Relaxed structures from a DFT study of Bi on Zn's site in ZnTe (F-43m)

They can include metastable forms and reference structures, such as a clean host or a free molecule. Learned potentials proposed many of the starting structures, and made any amorphous part.

A periodic cell (BiTe128Zn127, charge +1), relaxed in HSE06:
256
Lattice="-12.2927 12.2927 12.2927 12.2927 -12.2927 12.2927 12.2927 12.2927 -12.2927" pbc="T T T"
Zn 12.253 9.135 -9.134
Zn 9.135 12.253 -9.135
Te 7.681 7.682 -7.682
Te 10.753 10.753 -7.667
Te 13.841 7.643 -7.643
Te 7.643 13.841 -7.643
Zn 6.144 6.144 -6.144
Zn 12.285 6.118 -6.118
Zn 9.208 9.208 -6.13
Zn 6.118 12.286 -6.118
Te 7.69 4.614 -4.614
Te 13.831 4.596 -4.596
Te 4.613 7.69 -4.614
Te 10.757 7.681 -4.605
Te 7.68 10.757 -4.605
Te 4.595 13.831 -4.596
Zn 6.164 3.077 -3.077
Zn 12.29 3.065 -3.065
Zn 18.422 3.085 -3.085
Zn 9.222 6.146 -3.068
Zn 15.361 6.147 -3.071
Zn 3.077 6.164 -3.077
Zn 6.146 9.222 -3.068
Zn 12.291 9.218 -3.069
Zn 3.064 12.29 -3.065
Zn 9.218 12.291 -3.069
Zn 6.147 15.361 -3.071
Zn 3.084 18.422 -3.085
Te 1.725 1.725 -1.725
Te 7.688 1.538 -1.538
Te 13.83 1.533 -1.533
Te 19.959 1.54 -1.539
Te 4.649 4.649 -1.548
Te 10.757 4.609 -1.535
Te 16.898 4.612 -1.536
Te 1.538 7.688 -1.538
Te 7.697 7.697 -1.538
Te 13.827 7.684 -1.536
Te 4.609 10.757 -1.535
Te 10.759 10.759 -1.537
Te 1.533 13.83 -1.533
Te 7.684 13.828 -1.536
Te 4.612 16.898 -1.536
Te 1.539 19.96 -1.539
Bi -0.001 0 0.001
Zn 6.168 0 0
Zn 12.293 0 0
Zn 18.417 0 0
Zn 9.224 3.075 0.002
Zn 15.361 3.075 -0.002
Zn 3.157 3.158 0.04
Zn 12.292 6.146 0
Zn 0 6.168 0
Zn 6.174 6.174 0.007
Zn 3.075 9.224 0.002
Zn 9.228 9.228 0.003
Zn 0 12.293 0
Zn 6.146 12.293 0
Zn 3.075 15.361 -0.002
Zn 0 18.418 0
Te 7.688 -1.538 1.538
Te 13.83 -1.533 1.533
Te 19.96 -1.539 1.54
Te 4.625 1.54 1.54
Te 10.755 1.533 1.533
Te 16.897 1.538 1.538
Te 1.539 4.626 1.54
Te 7.687 4.612 1.536
Te 13.828 4.609 1.535
Te -1.538 7.688 1.538
Te 4.612 7.687 1.536
Te 10.757 7.684 1.536
Te 1.533 10.755 1.533
Te 7.683 10.758 1.536
Te -1.534 13.83 1.533
Te 4.609 13.829 1.535
Te 1.538 16.898 1.538
Te -1.54 19.96 1.54
Te 1.726 -1.726 1.726
Te -1.727 1.727 1.726
Zn 6.164 -3.077 3.077
Zn 12.29 -3.065 3.065
Zn 18.422 -3.085 3.085
Zn 9.224 0.002 3.075
Zn 15.361 -0.002 3.075
Zn 6.163 3.084 3.085
Zn 12.296 3.065 3.065
Zn 18.421 3.077 3.077
Zn 9.224 6.147 3.071
Zn 15.363 6.146 3.068
Zn -3.077 6.164 3.077
Zn 3.084 6.163 3.085
Zn 0.002 9.224 3.075
Zn 6.147 9.224 3.071
Zn 12.294 9.218 3.068
Zn -3.065 12.29 3.065
Zn 3.064 12.296 3.065
Zn 9.218 12.295 3.068
Zn -0.002 15.361 3.075
Zn 6.146 15.363 3.068
Zn -3.085 18.423 3.084
Zn 3.077 18.421 3.077
Zn 3.157 0.04 3.158
Zn 0.039 3.158 3.158
Te 7.69 -4.614 4.614
Te 13.831 -4.596 4.596
Te 4.649 -1.548 4.649
Te 10.757 -1.535 4.609
Te 16.898 -1.536 4.612
Te 1.539 1.54 4.626
Te 7.687 1.536 4.612
Te 13.828 1.535 4.609
Te -1.549 4.65 4.649
Te 4.611 4.611 4.611
Te 10.754 4.596 4.596
Te 16.895 4.614 4.614
Te -4.614 7.691 4.614
Te 1.535 7.688 4.612
Te 7.679 7.679 4.602
Te 13.828 7.681 4.605
Te -1.535 10.757 4.609
Te 4.596 10.755 4.596
Te 10.755 10.755 4.605
Te -4.596 13.831 4.596
Te 1.535 13.829 4.609
Te 7.68 13.828 4.605
Te -1.536 16.898 4.612
Te 4.614 16.895 4.614
Zn 6.144 -6.144 6.145
Zn 12.285 -6.119 6.118
Zn 9.222 -3.068 6.146
Zn 15.361 -3.071 6.147
Zn 12.293 0 6.146
Zn 9.224 3.071 6.147
Zn 15.363 3.068 6.146
Zn -6.145 6.145 6.145
Zn 6.148 6.148 6.148
Zn 12.3 6.118 6.118
Zn -3.069 9.222 6.146
Zn 3.071 9.225 6.147
Zn 9.216 9.216 6.128
Zn -6.119 12.286 6.119
Zn 0 12.293 6.146
Zn 6.118 12.3 6.119
Zn -3.071 15.361 6.147
Zn 3.068 15.364 6.146
Zn 3.077 -3.077 6.164
Zn 0 0 6.168
Zn 6.174 0.007 6.174
Zn -3.077 3.077 6.164
Zn 3.084 3.085 6.163
Zn 0.007 6.175 6.175
Te 13.841 -7.644 7.644
Te 10.744 7.644 7.644
Te 7.644 10.744 7.644
Te -7.644 13.841 7.644
Te 7.682 -7.682 7.682
Te 4.614 -4.614 7.69
Te 10.757 -4.605 7.68
Te 1.538 -1.538 7.687
Te 7.697 -1.538 7.697
Te 13.827 -1.536 7.684
Te -1.538 1.538 7.687
Te 4.612 1.536 7.687
Te 10.758 1.536 7.684
Te -4.614 4.614 7.691
Te 1.536 4.612 7.687
Te 7.679 4.602 7.679
Te 13.828 4.605 7.68
Te -7.682 7.682 7.682
Te -1.538 7.697 7.697
Te 4.602 7.679 7.679
Te -4.605 10.757 7.68
Te 1.536 10.758 7.684
Te -1.536 13.828 7.684
Te 4.605 13.828 7.68
Zn 12.252 -9.135 9.135
Zn 12.333 9.134 9.134
Zn -9.135 12.253 9.135
Zn 9.135 12.333 9.135
Zn 9.208 -6.13 9.208
Zn 6.146 -3.068 9.222
Zn 12.291 -3.068 9.218
Zn 3.075 0.002 9.224
Zn 9.228 0.003 9.228
Zn 0.001 3.075 9.224
Zn 6.147 3.071 9.224
Zn 12.294 3.068 9.218
Zn -3.068 6.146 9.222
Zn 3.071 6.147 9.224
Zn 9.216 6.128 9.216
Zn -6.13 9.208 9.208
Zn 0.003 9.228 9.228
Zn 6.128 9.216 9.216
Zn -3.069 12.291 9.218
Zn 3.068 12.295 9.218
Te 10.568 10.568 10.567
Te 7.644 7.644 10.744
Te 10.753 -7.667 10.753
Te 7.68 -4.605 10.757
Te 4.609 -1.535 10.757
Te 10.759 -1.537 10.759
Te 1.533 1.533 10.755
Te 7.684 1.536 10.758
Te -1.535 4.609 10.757
Te 4.596 4.596 10.754
Te 10.755 4.605 10.755
Te -4.605 7.68 10.757
Te 1.536 7.684 10.758
Te -7.667 10.753 10.753
Te -1.537 10.759 10.759
Te 4.605 10.755 10.755
Zn 9.134 -9.134 12.253
Zn 6.118 -6.118 12.286
Zn 3.064 -3.064 12.289
Zn 9.218 -3.068 12.291
Zn 0 0 12.292
Zn 6.146 0 12.293
Zn -3.065 3.065 12.289
Zn 3.064 3.065 12.295
Zn 9.218 3.068 12.294
Zn -6.118 6.118 12.286
Zn 0 6.146 12.292
Zn 6.118 6.119 12.3
Zn -9.134 9.134 12.252
Zn 9.135 9.135 12.333
Zn -3.068 9.218 12.291
Zn 3.068 9.218 12.294
Te 7.643 -7.643 13.842
Te 4.595 -4.595 13.831
Te 1.533 -1.533 13.83
Te 7.684 -1.536 13.828
Te -1.533 1.533 13.83
Te 4.609 1.535 13.828
Te -4.596 4.596 13.831
Te 1.535 4.609 13.828
Te 7.68 4.605 13.828
Te -7.643 7.643 13.841
Te -1.536 7.684 13.828
Te 4.605 7.68 13.828
Zn 6.147 -3.071 15.361
Zn 3.075 -0.002 15.361
Zn -0.002 3.075 15.361
Zn 6.146 3.068 15.363
Zn -3.071 6.147 15.361
Zn 3.068 6.146 15.363
Te 4.612 -1.535 16.898
Te 1.538 1.538 16.898
Te -1.536 4.612 16.898
Te 4.614 4.614 16.895
Zn 3.084 -3.084 18.422
Zn 0 0 18.418
Zn -3.085 3.085 18.422
Zn 3.077 3.077 18.421
Te 1.539 -1.539 19.96
Te -1.54 1.54 19.96

A periodic cell (BiTe128Zn127, net moment 1 μB), relaxed in HSE06:
256
Lattice="-12.2927 12.2927 12.2927 12.2927 -12.2927 12.2927 12.2927 12.2927 -12.2927" pbc="T T T"
Bi 11.857 11.859 -11.857
Zn 12.317 9.148 -9.148
Zn 9.148 12.317 -9.149
Te 7.689 7.689 -7.689
Te 10.764 10.765 -7.699
Te 13.843 7.617 -7.618
Te 7.617 13.843 -7.618
Zn 6.15 6.151 -6.151
Zn 9.226 9.227 -6.154
Zn 12.284 6.105 -6.105
Zn 6.105 12.284 -6.105
Zn 12.291 12.292 -6.144
Te 7.685 4.613 -4.613
Te 13.831 4.586 -4.586
Te 4.613 7.686 -4.613
Te 10.752 7.683 -4.61
Te 7.683 10.753 -4.61
Te 4.585 13.831 -4.586
Zn 6.145 3.078 -3.078
Zn 12.288 3.057 -3.057
Zn 18.43 3.081 -3.081
Zn 3.078 6.145 -3.078
Zn 9.217 6.148 -3.073
Zn 15.362 6.145 -3.069
Zn 6.148 9.217 -3.073
Zn 12.29 9.218 -3.076
Zn 3.057 12.289 -3.057
Zn 9.218 12.29 -3.076
Zn 6.145 15.362 -3.069
Zn 3.08 18.431 -3.08
Te 1.535 1.535 -1.537
Te 7.68 1.538 -1.538
Te 13.832 1.528 -1.528
Te 19.968 1.544 -1.543
Te 4.62 4.621 -1.54
Te 10.754 4.609 -1.537
Te 16.898 4.613 -1.535
Te 1.538 7.68 -1.538
Te 7.686 7.686 -1.535
Te 13.826 7.685 -1.538
Te 4.609 10.754 -1.536
Te 10.754 10.755 -1.54
Te 1.527 13.832 -1.528
Te 7.685 13.826 -1.538
Te 4.612 16.899 -1.535
Te 1.543 19.969 -1.543
Zn 6.15 -0.003 0.004
Zn 12.293 -0.005 0.005
Zn 18.436 -0.001 0.001
Zn 3.061 3.062 -0.049
Zn 9.217 3.072 -0.003
Zn 15.366 3.073 0
Zn 6.149 6.15 -0.004
Zn 12.291 6.145 -0.002
Zn -0.004 6.151 0.004
Zn 3.072 9.217 -0.003
Zn 9.221 9.221 0
Zn -0.006 12.294 0.005
Zn 6.145 12.292 -0.002
Zn 12.287 12.288 -0.001
Zn 3.072 15.367 0
Zn -0.001 18.437 0.001
Te 7.684 -1.54 1.539
Te 13.832 -1.538 1.538
Te 19.992 -1.528 1.528
Te 10.752 1.53 1.53
Te 16.904 1.537 1.538
Te 4.621 1.555 1.526
Te 1.554 4.621 1.526
Te 7.685 4.612 1.532
Te 13.829 4.609 1.533
Te 19.915 4.668 1.548
Te -1.54 7.684 1.539
Te 4.612 7.686 1.532
Te 10.757 7.684 1.535
Te 1.53 10.753 1.53
Te 7.683 10.758 1.535
Te -1.538 13.833 1.538
Te 4.608 13.83 1.534
Te 1.536 16.904 1.538
Te -1.528 19.992 1.528
Te 1.853 -1.781 1.783
Te -1.782 1.854 1.783
Zn 6.16 -3.08 3.08
Zn 12.293 -3.072 3.072
Zn 18.446 -3.066 3.066
Zn 9.219 -0.001 3.074
Zn 15.368 -0.003 3.075
Zn 6.154 3.079 3.071
Zn 12.296 3.058 3.058
Zn 18.423 3.08 3.083
Zn 9.22 6.145 3.066
Zn -3.081 6.161 3.08
Zn 3.078 6.154 3.071
Zn 15.359 6.151 3.071
Zn -0.002 9.22 3.074
Zn 6.145 9.22 3.066
Zn 12.291 9.219 3.073
Zn -3.072 12.293 3.072
Zn 3.058 12.296 3.058
Zn 9.218 12.292 3.073
Zn -0.003 15.368 3.075
Zn 6.15 15.36 3.071
Zn -3.066 18.447 3.066
Zn 3.08 18.423 3.082
Zn 3.191 0.051 3.161
Zn 0.051 3.191 3.161
Te 7.693 -4.616 4.616
Te 13.828 -4.606 4.606
Te 10.758 -1.535 4.609
Te 16.902 -1.54 4.61
Te 1.544 1.544 4.618
Te 7.684 1.535 4.61
Te 13.83 1.533 4.608
Te 4.61 4.61 4.607
Te 10.752 4.586 4.584
Te 16.89 4.618 4.616
Te -4.617 7.694 4.616
Te 1.534 7.685 4.61
Te 7.676 7.677 4.599
Te 13.827 7.683 4.608
Te -1.536 10.758 4.609
Te 4.586 10.752 4.584
Te 10.753 10.754 4.609
Te -4.607 13.828 4.606
Te 1.533 13.831 4.608
Te 7.682 13.828 4.608
Te -1.541 16.902 4.61
Te 4.618 16.89 4.616
Te 4.668 -1.548 4.67
Te -1.548 4.668 4.67
Zn 6.149 -6.149 6.149
Zn 12.296 -6.143 6.143
Zn 9.227 -3.072 6.148
Zn 15.365 -3.076 6.145
Zn 12.294 -0.001 6.147
Zn 9.221 3.067 6.142
Zn 15.362 3.07 6.148
Zn -6.149 6.149 6.149
Zn 6.144 6.144 6.144
Zn 12.295 6.107 6.106
Zn -3.073 9.227 6.148
Zn 3.066 9.222 6.142
Zn 9.212 9.213 6.132
Zn -6.143 12.296 6.143
Zn -0.001 12.294 6.147
Zn 6.107 12.296 6.106
Zn 12.289 12.289 6.143
Zn -3.076 15.365 6.145
Zn 3.069 15.362 6.148
Zn 3.08 -3.083 6.162
Zn 6.186 0.003 6.186
Zn -3.083 3.081 6.162
Zn 3.081 3.082 6.155
Zn 0.002 6.187 6.186
Te 10.744 7.623 7.625
Te 7.622 10.745 7.625
Te 7.686 -7.683 7.683
Te 13.833 -7.671 7.671
Te 4.618 -4.616 7.695
Te 10.76 -4.607 7.681
Te 1.536 -1.538 7.681
Te 7.708 -1.541 7.706
Te 13.829 -1.538 7.684
Te -1.538 1.537 7.681
Te 4.612 1.535 7.687
Te 10.759 1.537 7.684
Te -4.617 4.618 7.695
Te 1.535 4.613 7.687
Te 7.676 4.598 7.675
Te 13.828 4.606 7.68
Te -7.683 7.686 7.683
Te -1.541 7.708 7.707
Te 4.597 7.677 7.675
Te -4.607 10.761 7.681
Te 1.537 10.759 7.684
Te -7.671 13.833 7.671
Te -1.539 13.829 7.683
Te 4.606 13.828 7.68
Zn 12.343 9.133 9.102
Zn 9.133 12.343 9.102
Zn 12.342 -9.23 9.229
Zn 9.221 -6.139 9.214
Zn 6.15 -3.071 9.226
Zn 12.296 -3.075 9.221
Zn 3.072 0 9.218
Zn 9.234 0.004 9.234
Zn -0.001 3.072 9.218
Zn 6.145 3.069 9.223
Zn 12.292 3.074 9.22
Zn 3.069 6.145 9.223
Zn 9.21 6.131 9.212
Zn -3.071 6.151 9.226
Zn -6.139 9.222 9.214
Zn 0.003 9.235 9.234
Zn 6.131 9.21 9.212
Zn -9.229 12.342 9.229
Zn -3.076 12.296 9.221
Zn 3.074 12.292 9.22
Te 10.51 10.511 10.438
Te 10.767 -7.671 10.738
Te 7.618 7.618 10.742
Te -7.672 10.767 10.738
Te 7.682 -4.608 10.758
Te 4.608 -1.533 10.755
Te 10.762 -1.54 10.762
Te 1.527 1.528 10.753
Te 7.685 1.538 10.759
Te -1.534 4.609 10.755
Te 4.585 4.586 10.754
Te 10.755 4.612 10.756
Te -4.608 7.683 10.758
Te 1.538 7.685 10.759
Te -1.54 10.763 10.762
Te 4.611 10.755 10.756
Zn 9.133 -9.102 12.242
Zn -9.103 9.134 12.242
Zn 6.107 -6.106 12.29
Zn 3.058 -3.058 12.289
Zn 9.218 -3.073 12.294
Zn 6.145 0.002 12.294
Zn -3.058 3.058 12.289
Zn 3.057 3.057 12.296
Zn 9.218 3.076 12.295
Zn -6.107 6.107 12.29
Zn 0.002 6.145 12.294
Zn 6.105 6.106 12.301
Zn 9.149 9.15 12.267
Zn -3.073 9.218 12.294
Zn 3.075 9.218 12.295
Te 4.586 -4.584 13.833
Te 1.53 -1.53 13.833
Te 7.683 -1.534 13.828
Te -1.531 1.53 13.833
Te 4.609 1.537 13.831
Te -4.585 4.586 13.833
Te 1.536 4.609 13.831
Te 7.683 4.61 13.833
Te -7.626 7.623 13.841
Te -1.535 7.684 13.828
Te 4.609 7.683 13.833
Zn 6.145 -3.066 15.365
Zn 3.072 0.004 15.368
Zn 0.003 3.072 15.368
Zn 6.148 3.073 15.368
Zn -3.066 6.145 15.365
Zn 3.072 6.148 15.368
Te 4.612 -1.532 16.9
Te 1.538 1.539 16.906
Te -1.532 4.612 16.9
Te 4.613 4.613 16.9
Zn 3.078 -3.071 18.432
Zn -3.071 3.079 18.431
Zn 3.078 3.078 18.441
Te 1.555 -1.526 19.964
Te -1.527 1.555 19.964

A periodic cell (BiTe128Zn127, charge -1), relaxed in HSE06:
256
Lattice="-12.2927 12.2927 12.2927 12.2927 -12.2927 12.2927 12.2927 12.2927 -12.2927" pbc="T T T"
Te 13.832 7.679 -7.681
Te 10.775 10.743 -7.704
Zn 12.301 6.149 -6.15
Zn 9.236 9.227 -6.164
Zn 15.369 9.211 -6.151
Zn 6.157 6.153 -6.147
Zn 6.148 12.298 -6.148
Te 7.682 4.608 -4.606
Te 13.83 4.61 -4.609
Te 4.647 7.72 -4.615
Te 10.756 7.683 -4.615
Te 16.902 7.681 -4.605
Te 7.7 10.767 -4.62
Te 13.826 10.756 -4.619
Te 4.611 13.826 -4.608
Te 4.609 19.972 -4.601
Zn 6.142 3.073 -3.071
Zn 12.297 3.076 -3.072
Zn 18.363 3.123 -3.104
Zn 9.223 6.149 -3.076
Zn 3.129 6.203 -3.065
Zn 15.337 6.172 -3.072
Zn 6.174 9.246 -3.072
Zn 12.284 9.231 -3.082
Zn 3.074 12.293 -3.069
Zn 9.229 12.295 -3.076
Zn 6.166 15.346 -3.073
Zn 3.114 18.393 -3.06
Te 1.615 1.632 -1.59
Te 7.675 1.534 -1.535
Te 13.833 1.54 -1.535
Te 4.628 4.628 -1.533
Te 10.756 4.609 -1.537
Te 16.86 4.654 -1.528
Te 1.539 7.689 -1.534
Te 7.695 7.693 -1.537
Te 13.809 7.702 -1.534
Te 4.615 10.76 -1.534
Te 10.756 10.76 -1.534
Te 1.536 13.829 -1.536
Te 7.696 13.819 -1.531
Te 4.642 16.867 -1.528
Te 1.615 19.907 -1.522
Te 19.742 1.782 -1.286
Zn 6.123 0.002 -0.002
Zn 12.296 0.005 -0.003
Zn 3.111 3.094 0.036
Zn 9.217 3.066 -0.008
Zn 15.361 3.078 0.008
Zn 12.288 6.149 0.001
Zn 6.161 6.155 -0.002
Zn 3.073 9.223 0
Zn 9.224 9.225 0.008
Zn 6.151 12.29 0.009
Zn 3.075 15.361 0.007
Zn 0.008 18.443 0.009
Zn 6.141 18.441 0.01
Zn 18.364 -0.034 0.062
Zn 3.008 21.555 0.092
Te 7.672 -1.537 1.534
Te 13.834 -1.53 1.529
Te 1.495 -1.437 1.496
Te 10.753 1.531 1.533
Te 1.537 4.622 1.539
Te 7.681 4.596 1.525
Te 13.822 4.614 1.543
Te -1.536 7.689 1.541
Te 4.607 7.68 1.527
Te 10.755 7.68 1.539
Te 1.522 10.757 1.524
Te 7.685 10.755 1.545
Te 13.82 10.763 1.543
Te -1.537 13.829 1.537
Te 4.611 13.825 1.539
Te 1.545 16.892 1.546
Te 4.61 19.972 1.541
Te 4.606 1.521 1.56
Te 16.862 1.545 1.585
Te -1.591 1.632 1.616
Te -1.523 19.907 1.617
Zn 0.09 21.555 3.01
Zn 12.291 -3.057 3.057
Zn 3.062 -0.099 3.064
Zn 9.211 -0.004 3.069
Zn 15.34 -0.001 3.102
Zn 21.508 -0.025 3.075
Zn 0.034 3.094 3.113
Zn 6.142 3.062 3.068
Zn 12.287 3.065 3.07
Zn 18.427 3.086 3.094
Zn 3.074 6.149 3.075
Zn 9.216 6.125 3.057
Zn -3.066 6.203 3.131
Zn 15.357 6.152 3.082
Zn -0.001 9.223 3.074
Zn 6.139 9.21 3.07
Zn 12.282 9.222 3.083
Zn -3.071 12.293 3.075
Zn 3.055 12.29 3.056
Zn 9.224 12.295 3.086
Zn 0.006 15.361 3.077
Zn 6.151 15.359 3.079
Zn -3.061 18.393 3.115
Zn 3.08 18.44 3.082
Te 7.686 -4.612 4.61
Te 13.84 -4.582 4.586
Te 4.636 -1.547 4.638
Te 10.752 -1.537 4.608
Te 16.909 -1.535 4.607
Te 1.559 1.521 4.608
Te 7.684 1.534 4.611
Te 13.811 1.536 4.628
Te 19.973 1.536 4.606
Te -1.535 4.628 4.629
Te 4.602 4.597 4.604
Te 10.753 4.595 4.601
Te 16.888 4.618 4.629
Te 7.668 7.642 4.573
Te -4.616 7.72 4.648
Te 1.526 7.68 4.608
Te 13.822 7.683 4.616
Te 4.568 10.741 4.57
Te 10.739 10.739 4.618
Te -1.536 10.76 4.617
Te -4.61 13.826 4.612
Te 1.537 13.825 4.612
Te 7.665 13.812 4.614
Te -1.529 16.867 4.643
Te 4.614 16.896 4.615
Te -4.602 19.972 4.61
Zn 6.146 -6.147 6.148
Zn 12.297 -6.107 6.116
Zn 9.217 -3.075 6.146
Zn 15.374 -3.063 6.144
Zn -0.003 0.002 6.125
Zn -3.072 3.073 6.143
Zn 3.066 3.062 6.143
Zn 9.215 3.07 6.146
Zn 6.135 6.136 6.136
Zn 12.282 6.132 6.141
Zn 3.069 9.21 6.141
Zn 9.128 9.211 6.141
Zn 6.132 12.205 6.133
Zn -6.149 12.297 6.15
Zn 6.155 -0.003 6.157
Zn 12.279 -0.003 6.157
Zn 15.356 3.072 6.158
Zn -6.149 6.153 6.158
Zn -0.003 6.155 6.163
Zn -3.073 9.246 6.175
Zn 15.36 9.216 6.157
Zn 0.007 12.29 6.153
Zn -3.074 15.346 6.167
Zn 3.078 15.359 6.152
Te 13.921 -7.561 7.626
Te 10.726 7.656 7.642
Te 7.625 10.71 7.626
Te 7.685 -7.68 7.686
Te 10.756 -4.608 7.683
Te 7.69 -1.539 7.691
Te 13.83 -1.536 7.684
Te -1.536 1.534 7.676
Te 4.61 1.533 7.685
Te 10.752 1.538 7.69
Te -4.607 4.607 7.683
Te 1.524 4.596 7.683
Te 7.676 4.603 7.678
Te 13.829 4.607 7.687
Te 4.571 7.643 7.67
Te -1.538 7.693 7.697
Te 13.813 10.734 7.692
Te -4.621 10.767 7.702
Te 1.543 10.755 7.687
Te -1.532 13.819 7.697
Te 4.612 13.812 7.666
Zn 6.14 9.211 9.13
Zn 12.433 -9.083 9.172
Zn 9.231 -6.152 9.233
Zn 6.145 -3.075 9.219
Zn 12.295 -3.075 9.219
Zn 3.068 -0.004 9.212
Zn 9.221 -0.001 9.223
Zn -0.009 3.066 9.218
Zn 6.145 3.07 9.216
Zn 12.291 3.078 9.224
Zn -3.077 6.149 9.224
Zn 3.055 6.125 9.217
Zn 9.217 6.14 9.219
Zn 12.333 9.07 9.185
Zn -6.165 9.227 9.237
Zn 0.006 9.225 9.226
Zn -3.077 12.295 9.231
Zn 3.084 12.295 9.225
Bi 9.749 12.63 9.751
Te 7.64 7.656 10.728
Te 4.616 10.739 10.74
Te 10.758 -7.696 10.76
Te 7.681 -4.608 10.757
Te 4.607 -1.537 10.753
Te 10.754 -1.541 10.755
Te 1.531 1.531 10.754
Te 7.688 1.538 10.754
Te -1.539 4.609 10.757
Te 4.599 4.595 10.754
Te 10.758 4.611 10.76
Te -4.616 7.683 10.758
Te 1.537 7.68 10.757
Te -7.705 10.743 10.776
Te -1.535 10.76 10.758
Te 11.133 10.317 11.134
Zn 11.639 -11.58 11.64
Zn 6.115 -6.107 12.298
Zn 12.283 -6.148 12.285
Zn 3.056 -3.057 12.293
Zn 9.217 -3.075 12.297
Zn -0.004 0.005 12.297
Zn 6.156 -0.003 12.28
Zn 12.284 0.002 12.285
Zn -3.073 3.076 12.299
Zn 3.069 3.065 12.289
Zn 9.223 3.078 12.292
Zn 0 6.149 12.289
Zn 6.14 6.132 12.283
Zn 9.184 9.07 12.335
Zn -3.084 9.231 12.285
Zn 3.081 9.222 12.283
Zn 9.17 -9.083 12.434
Te 4.585 -4.582 13.841
Te 7.683 -1.536 13.831
Te -1.537 1.54 13.835
Te 4.626 1.536 13.812
Te -4.61 4.61 13.831
Te 1.541 4.614 13.823
Te 7.686 4.607 13.83
Te -1.536 7.701 13.811
Te 4.614 7.683 13.823
Te 7.691 10.734 13.814
Te 7.625 -7.561 13.922
Zn 3.101 -0.001 15.341
Zn -3.074 6.172 15.339
Zn 6.143 -3.063 15.375
Zn 0.007 3.078 15.362
Zn 6.156 3.072 15.358
Zn 3.08 6.152 15.359
Zn -6.152 9.211 15.37
Zn 6.155 9.216 15.362
Te 4.605 -1.535 16.911
Te 1.584 1.545 16.863
Te 4.628 4.619 16.889
Te -1.529 4.654 16.862
Zn 0.061 -0.035 18.365
Zn -3.106 3.122 18.365
Zn 3.093 3.086 18.428
Te -1.287 1.781 19.745
Te 4.605 1.536 19.975
Zn 3.074 -0.025 21.509
